Simulation summary

Q: What does HSE06 give for tetragonal Sc-Hf-Cu compound ScHfCu4 (space group P4/mmm) (lattice parameters set to ScHfAu4 values)?
A: The calculated band gap is 0.00 eV.